Q: What does r2SCAN meta-GGA give for SrAl₄O₇ in C2/c, no. 15?
A: The Pugh ratio (K/G) is 2.15, the longitudinal sound velocity v_L is 7.52 km s⁻¹, the transverse elastic wave velocity v_t is 4.03 km s⁻¹, the average sound velocity is 4.50 km s⁻¹, the Debye temperature θ_D is 568 K and the theoretical minimum κ_L is 1.6 W m-1 K-1.

Task: estimate the r2SCAN meta-GGA result for MgZn₂SeO₆ in C2/c, no. 15.
Answer: V/N 10.6 Å3/atom

Task: estimate the r²SCAN + SOC result for AlAsO₄ in I4̄, no. 82.
Answer: r²SCAN energy gap with spin-orbit interaction 5.36 eV

Task: estimate the r2SCAN meta-GGA result for Rh₆ZnAs₄ in P6̄m2, no. 187.
Answer: absorptive part of the interband relative permittivity at 0.5 eV 62, absorptive part of the interband relative permittivity at 0.75 eV 34, absorptive part of the interband relative permittivity at 1 eV 30, absorptive part of the interband relative permittivity at 1.25 eV 25, absorptive part of the interband relative permittivity at 1.5 eV 25 and absorptive part of the interband relative permittivity at 2 eV 20

Task: estimate the r2SCAN meta-GGA result for ScZn₂Ga in Cmcm, no. 63.
Answer: absorption cross section per unit volume of a small sphere in water from 400 to 700 nm 14 μm²/μm³ and absorption cross section per unit volume of a small sphere in water from 700 to 1350 nm 5.0 μm²/μm³

Task: estimate the r2SCAN meta-GGA result for Ba₂MgIrO₆ in Fm3̄m, no. 225.
Answer: slope of E_g versus pressure -10.9 meV/GPa, calculated band gap volume deformation potential 1.45 eV, calculated direct-gap volume deformation potential a_V 1.34 eV, d ln M/d ln V 0.20 and bulk modulus −V(∂P/∂V) 134 GPa

Q: What does HSE06 hybrid DFT give for CuMn₁₀N₈ in C2/m, no. 12?
A: The calculated energy gap is 0.00 eV.

Task: estimate the r2SCAN meta-GGA result for Ca5AgO6 in C2/m.
Answer: mean atoms-in-molecules (AIM) charge on Ag 0.78 e, mean atoms-in-molecules (AIM) charge on Ca 1.53 e and mean atoms-in-molecules (AIM) charge on O -1.41 e

Task: estimate the r2SCAN meta-GGA result for CaMgAu₄Sn₂ in R3̄m, no. 166.
Answer: Fermi-level DOS projected onto Ca 3d orbitals (per eV per Ca atom) 0.35, Fermi-level DOS projected onto Au 5d orbitals (per eV per Au atom) 0.065, Fermi-level DOS projected onto Sn 5s orbitals (per eV per Sn atom) 0.047 and Fermi-level DOS projected onto Sn 5p orbitals (per eV per Sn atom) 0.47

Q: What does r²SCAN+U+rVV10 give for (NH₄)₂Mn(SO₄)F₃ in P2₁/c, no. 14?
A: The T_ord (mean field) is 32 K, the Weiss temperature θ_W is -32 K, the energy width of the spin-wave spectrum is 4.1 meV and the maximum spin-wave velocity is 2.3 km s⁻¹.

Task: estimate the r²SCAN+U result for RbAg₄Cu₃F₁₂ in Im3̄, no. 204.
Answer: highest NQR transition frequency for Cu 33.9 MHz, V_zz(F) -8.45 ×10²¹ V/m² and quadrupole asymmetry parameter for fluorine 0.65

Q: What does r²SCAN+rVV10 give for PdIrSe6 in P-1?
A: The electron mass 7° off the a-axis is 1.4 m₀, the electron effective mass at 24° from [111] is 2.4 m₀ and the electron effective mass at 21° from [011̄] is 5.7 m₀.

Task: estimate the r²SCAN+rVV10 result for HoBi in Fm-3m.
Answer: mean Bader basin volume V_Bader of Ho 18.3 Å3 and mean Bader basin volume V_Bader of Bi 42.4 Å3

Q: What does r2SCAN meta-GGA give for La₂Sc₄Si₃O₂ in I4/mmm, no. 139?
A: The V/N is 19.9 Å3/atom.

Task: estimate the r²SCAN shifted to the HSE06 gap + SOC result for Tl₃CeBi₃S₈ in R3̄m, no. 166.
Answer: refractive index at 589 nm (E ⊥ c) 4.01 and refractive index n_c at 589 nm 4.00

Q: What does r²SCAN+U give for Fe₆OF₁₁ in P1, no. 1?
A: The Fe 3d orbital occupancy per atom is 6.1, the barycentre of the filled part of the Fe 3d band referenced to the valence band edge E_v is -3.89 eV, the O 2p orbital occupancy per atom is 5.2, the barycentre of the filled part of the O 2p band referenced to the valence band edge E_v is -3.26 eV, the F 2p orbital occupancy per atom is 5.7 and the barycentre of the filled part of the F 2p band referenced to the valence band edge E_v is -5.68 eV.

Task: estimate the r²SCAN+rVV10 result for C₄H₁₀Hg₂O₆P₂ in P2₁/c, no. 14.
Answer: modulus of rigidity (G) 8.0 GPa, Young's modulus 22.1 GPa, Poisson's ratio ν 0.39, mass density 4.16 g/cc, bulk modulus −V(∂P/∂V) 29.2 GPa and elastic anisotropy index Aᵁ 20

Q: What does r2SCAN meta-GGA give for RbLi₆(BO₃)₂F in Pnma, no. 62?
A: The modulus of the boron nuclear quadrupole coupling e²Qq/h is 2.62 MHz, the highest NQR transition frequency for B is 1.32 MHz, the V_zz(F) is -1.28 ×10²¹ V/m² and the quadrupole asymmetry parameter for fluorine is 0.51.

Q: What does r²SCAN+rVV10 give for Rb4Ce3SmS8 in R-3m?
A: The d_NN(Sm–S) is 2.84 Å, the d_NN(Ce–S) is 2.87 Å and the d_NN(Rb–S) is 3.33 Å.

Q: What does r²SCAN + SOC give for CsRb₄CuP₂ in P6₃/mmc, no. 194?
A: The spin splitting ΔE_VB is 0.00 meV, the linear spin-splitting coefficient for holes is 0.00 eV Å, the spin splitting of the conduction band is 0.00 meV and the conduction-band spin-splitting coefficient α is 0.00 eV Å.

Q: What does r2SCAN meta-GGA give for W₂MnFe₃ in R3̄m, no. 166?
A: The maximum integrated spin magnetization within an atomic sphere is 2.73 Bohr magnetons.

Q: What does r2SCAN meta-GGA give for CrAg7 in Fm-3m?
A: The mean Bader basin volume V_Bader of Cr is 13.5 Å3 and the mean Bader basin volume V_Bader of Ag is 17.7 Å3.

Q: What does r²SCAN+rVV10 give for SrAgSb in P6₃/mmc, no. 194?
A: The bulk modulus B_0 is 50 GPa.

Q: What does r2SCAN meta-GGA give for CaYNi2As2 in P-3m1?
A: The mean Bader basin volume V_Bader of Ca is 13.6 Å3, the mean Bader basin volume V_Bader of Y is 14.9 Å3, the mean Bader basin volume V_Bader of Ni is 16.8 Å3 and the mean Bader basin volume V_Bader of As is 25.0 Å3.